Calculated properties

1. hP12-WB₂ in No. 194, Ge(W), sublattice concentration 1/16: hybrid DFT (HSE06) substitution energy 4.7 eV
2. BiAs₃Se₆ in No. 11, Sb(Se) (site 2 of 6), sublattice concentration 1/24: PET-OMat-S+D3(BJ) (machine-learned potential) substitution energy 1.0 eV